We ran rev-vdW-DF2 on FeLa2Ba (space group R3m, rhombohedral) (remark: doubtful: it includes the strain energy of another functional's geometry) and found that its formation energy per atom is 0.13 eV/atom.

We ran r2SCAN on WMo2O8 (space group P-3m1) (remark: doubtful: it includes the strain energy of another functional's geometry) and found that its formation energy per atom is -2.07 eV/atom.

We ran PBEsol on Mg4N2Se (space group Cmcm, orthorhombic) and found that its formation energy per atom is -0.83 eV/atom.

When Lu2Hf2O7 (space group C2/m) is calculated with r²SCAN+D3(BJ)-ATM, the formation energy per atom is -3.74 eV/atom.

When TiScMg (space group P4/nmm, tetragonal) is calculated with r²SCAN+rVV10, the formation energy per atom is 0.03 eV/atom.

When Hg4ZnS5 (space group R3m) is calculated with LDA (remark: doubtful: it includes the strain energy of another functional's geometry), the formation energy per atom is -0.33 eV/atom.

When NbTiSrBaO6 (space group F-43m, cubic) is calculated with MACE-MPA-0 (machine-learned potential), the formation energy per atom is -3.10 eV/atom.

We ran r2SCAN on La3O4Cl (space group P4/mmm, tetragonal) and found that its formation energy per atom is -3.56 eV/atom.

When TiSc2N3 (space group P-3m1, trigonal) is calculated with r²SCAN+SOC, the formation energy per atom is -2.12 eV/atom.

When VTa2C3 (space group P4/mmm, tetragonal) is calculated with PBEsol, the formation energy per atom is -0.59 eV/atom.

We ran PBEsol on SnCoCl6 (space group R-3, rhombohedral) and found that its formation energy per atom is -0.78 eV/atom.

When In2Y2SeS5 (space group P1, triclinic) is calculated with PBEsol, the formation energy per atom is -1.29 eV/atom.

We ran optB88-vdW on Mo2SnS2Se4 (space group P3m1) and found that its formation energy per atom is -0.49 eV/atom.

When Al2MoTi3 (space group P4/mmm, tetragonal) is calculated with PET-MAD-S 1.6 (machine-learned potential), the formation energy per atom is -0.36 eV/atom.

When MgCdHg3S5 (space group R3m) is calculated with HSE06, the formation energy per atom is -0.62 eV/atom.

When ZrTi2SSe5 (space group P3m1) is calculated with PBEsol (remark: doubtful: it includes the strain energy of another functional's geometry), the formation energy per atom is -1.22 eV/atom.